First-principles data

An O atom (bonded to C; O-C 1.14 Å; one of 5 alike) of intact adsorbed dicobalt hexacarbonyl tert-butylacetylene on clean Ge(100)-p(2×2) with buckled dimers (coverage 0.78 per nm²) was studied in r²SCAN ΔSCF on r²SCAN+rVV10 geometries (remark: not checked against measurements; partly dissociated, with a bond stretched by over 18%; less sure, as electrons probably drifted into a level that the hole pulls down), where its core-level O 1s binding-energy shift (relative to O bonded to C in gaseous CCTBA) equals -1.26 eV and its final-state (screening) part of the O 1s shift (relative to O bonded to C in gaseous CCTBA) equals -1.43 eV.

Within r²SCAN, a Ga atom (neighbours O at 1.81, 1.82, 1.83 and 1.88 Å; nearest metal Zn at 3.12 Å; 2.46 Å from the defect) at interstitial H (charge +1; as a hydroxyl; nearest metals Zn at 2.5 Å, Ga at 2.5 Å, Ga at 2.5 Å, Ga at 2.6 Å and Zn at 2.8 Å) in gallium zinc oxide (amorphous, 1 Ga per 1 Zn) (remark: not checked against measurements; a learned potential made the glass; includes a lasting rearrangement of the glass; without the cell's charged background, about 0.2 eV higher per unit of positive charge; with the core hole its sign may differ) is found to have a Ga 1s binding energy shift in the initial-state approximation, relative to the Ga mean in the pristine film of 0.23 eV and a change in the atom's initial-state Ga 1s binding energy on introducing the defect of -0.20 eV.

the wet-etch step in which water cleaves the Ti-O bond of TiF3-OSi(OH)3 (cluster model of Ti silicate) (3 further explicit waters, in pure water, hydrolysis) was studied in PBE0-D3(BJ)/SMD//B3LYP-D4 (remark: this method missed its lab check; the change with temperature is unreliable; rough, as its top isn't a saddle; the metal has fewer neighbors than in many solids, so may react far more easily than its film; the metal may hold too few waters; ωB97M-V's barriers on metals are below measured ones; forms with a further bridge, which can be much lower, were left out), where its log10 of the Eyring rate constant per bond (s⁻¹) in pure water at 80 °C equals 7.6 and its log10 of the Eyring rate constant per bond (s⁻¹) in pure water at 160 °C equals 8.7.

the gas-phase oxidative addition IrCl(CO)3 + CH4 → IrH(CH3)Cl(CO)3 was studied in transition-state theory with Eckart tunneling on ωB97M-V//ωB97X-D3(BJ) (remark: this method missed its lab check on rates; may be far slower at low pressure), where its base-10 logarithm of the high-pressure-limit probability of reaction per collision at 100 °C equals -23.1, its base-10 logarithm of the high-pressure-limit probability of reaction per collision at 200 °C equals -19.0, its base-10 logarithm of the high-pressure-limit probability of reaction per collision at 300 °C equals -16.3 and its base-10 logarithm of the high-pressure-limit probability of reaction per collision at 400 °C equals -14.3.

A recoil event initiated on the sulfur sublattice of MoS2 (2H polytype, bonded to 3 Mo, 150-atom cell at 0 K, at r2SCAN+rVV10's lattice, kicked along [-1 0.24 0.76 0.03], 38° from pointing at a bonded neighbour, on a line that passes 0.9 Å from the S atom 3.0 Å ahead, one trajectory after a recoil of 18.8 eV) was studied in r²SCAN molecular dynamics, where its PKA displacement at t = 4.27 fs equals 0.45 angstrom, its PKA displacement at t = 5.37 fs equals 0.56 angstrom, its PKA displacement at t = 7.67 fs equals 0.78 angstrom, its PKA displacement at t = 11.56 fs equals 1.10 angstrom, its PKA displacement at t = 17.62 fs equals 1.50 angstrom and its PKA displacement at t = 27.36 fs equals 2.02 angstrom.

Within HSE, Ag_Hf in 1T-HfS2 is found to have a highest stable charge state of 0.00 e.

a single Ag adatom at a triangular-microfacet step edge (B step) on the (111) face of Ir was studied in transition-state theory on RPBE with r²SCAN+rVV10's prefactor (remark: the same calculation in r2SCAN+rVV10 missed its lab check on barriers; only a scale, as the barrier is under 3 kT), where its terrace hopping rate per path at 100 °C equals 8.9e+10 s⁻¹, its terrace hopping rate per path at 250 °C equals 1.9e+11 s⁻¹ and its terrace hopping rate per path at 400 °C equals 3e+11 s⁻¹.

Within ωB97M-V/SMD//B3LYP-D4, the first transition state in the aqueous cleavage of the W-O bond of WO2(OH)-OWO2OH (a cluster model of WO3) by HF (1 further explicit water, etchant at 1 mol/L, a path on which the metal first binds the new group; at this point: W-F forms and H transfer) is found to have a Wiberg bond index of the W–O bond to the leaving group of 0.74, an IAO net charge q(W) of the central atom of 2.11 e, a charge of the departing O atom in the intrinsic atomic orbital basis of -0.81 e and a WBI(W–F, forming) of 0.17.